First-principles data

- CH3CH2I* → CH3CHI* + H* on Ir(111) precovered with 2.9 PF3/nm², 1.03 nm² cell: rev-vdW-DF2 (remark: further bonds break past the saddle) carbon-hydrogen distance in the activated complex (bond being broken) 1.31 Å, ν_imag of the transition state (magnitude, slab frozen) 379 cm⁻¹, transition-state net Bader charge of the adsorbate 0.32 e, zero-point vibrational energy correction to the forward reaction barrier -0.13 eV
- CH2NH* → CHNH* + H* on the Al-terminated NiAl(100) surface: rev-vdW-DF2 carbon-hydrogen distance in the activated complex (bond being broken) 1.60 Å, ν_imag of the transition state (magnitude, slab frozen) 700 cm⁻¹, transition-state net Bader charge of the adsorbate -1.59 e, zero-point vibrational energy correction to the forward reaction barrier -0.16 eV
- Mo(CH2CHCH2)4* → Mo(CH2CHCH2)3(CH2CHCH)* + H* on Mo(110) precovered with 2.9 CH2CHCH2/nm², 1.75 nm² cell: rev-vdW-DF2 (remark: the layer rearranges into a higher form than its reference, and a lower one may exist; the search may have missed a lower arrangement of the layer; a lower path may have been missed) carbon-hydrogen distance in the activated complex (bond being broken) 1.53 Å, ν_imag of the transition state (magnitude, slab frozen) 1143 cm⁻¹, transition-state net Bader charge of the adsorbate -1.28 e, zero-point vibrational energy correction to the forward reaction barrier -0.16 eV